DFT results

dinickel silicide (Ni2Si) in #62, Co2Si-type structure, axes b < a < c, in shear on (010) along [001], other stresses relaxed | RPBE | Cauchy shear stress τ under 1.4% shear deformation: 0.74 GPa | Cauchy shear stress τ under 3.5% shear deformation: 1.84 GPa | Cauchy shear stress τ under 7% shear deformation: 3.48 GPa | Cauchy shear stress τ under 10.5% shear deformation: 4.69 GPa | Cauchy shear stress τ under 14% shear deformation: 5.30 GPa | Cauchy shear stress τ under 17.5% shear deformation: 5.45 GPa